Simulation summary

Crystal; Symmetry; Method; Energy of formation [eV per atom]; experiment
Ga₂TeF₄; P4/nmm; r2SCAN+rVV10; -1.99; -
LaHfCoSi; P21/m; r2SCAN; -0.54; -
TiW2O7; C2/c; HSE06+D3; -2.25; -
Sr3Sc2O6; Cmce; HSE06; -3.19; -
MgO (magnesium monoxide); P4₂/mnm; r2SCAN; -2.83; MgO (rock salt, Fm-3m): formation enthalpy -143.9 kcal/mol
Bi2IrO6; Pbca; r2SCAN+rVV10; -1.11; -
SrYSnSb₃; P3̄m1; r2SCAN; -0.78; -
Mn3Zn; Pmmn; r2SCAN; -0.07; -
Cu₃ZrO₄; P2₁/c; r2SCAN; -1.71; -
NbMn4Al8; I4/mmm; PBEsol; -0.24; -
LiCa₆NiMn₂O₁₂; R32; r2SCAN; -2.64; -
Pt₂WO₅; Pmma; r2SCAN; -1.16; -
Au₂Sc₂SnS₄; Pm; r2SCAN+rVV10; -1.28; -
Ba₃MoTc₂O₉; P6₃/mmc; r2SCAN; -2.50; -
TaB₆; P3̄m1; r2SCAN; -0.16; -
HoPtAu; P6̄2m; r2SCAN; -1.07; -